crystal	space group	functional	result	lab value
LiMn₂GaN	P4/mmm, No. 123	r2SCAN	heat of formation -0.49 eV per atom	-
Cr₃C	Pnma, No. 62	PBE	heat of formation -0.08 eV per atom	-
W₂Mo₂N₃F₉	P1, No. 1	r2SCAN+U	magnetic moment 0.00 μB per atom	-
EuPt₂Al₂	I4/mmm, No. 139	r2SCAN	heat of formation -1.14 eV per atom	-
CsAg2F5	Cmmm	r2SCAN	mean atomic volume 17.0 Å³/atom	-
KNiAsO₄	R-3, No. 148	PBE	mean atomic volume 15.2 Å³/atom	-
Sr₂TaMoO₆	P2₁/c, No. 14	r2SCAN+U	maximum local magnetic moment 1.67 μB; magnetization 0.00 T; energetic preference for ferromagnetism over the lowest-lying alternative ordering -36 meV per magnetic atom	-
BaPd₂SbF	P4/nmm, No. 129	r2SCAN+rVV10	calculated bandgap 0.00 eV	-
Cr₅GaSi₂	I4/mcm, No. 140	r2SCAN	mean atomic volume 13.0 Å³/atom	-
vanadium mononitride (VN)	P6₃/mmc, No. 194	r2SCAN	bulk modulus B0 348 GPa	VN (B1, Fm-3m): bulk modulus 268 GPa (film on MgO substrate, may not reflect bulk value)
Fe2UO6	P42/mnm	r2SCAN+U	heat of formation -2.33 eV per atom	-
LiBaP	P6₃/mmc, No. 194	PBE	mass density 3.78 g/cc; decomposition energy ΔEd (compound minus competing phases) -33 meV/atom; cohesive energy per atom 3.28 eV per atom	-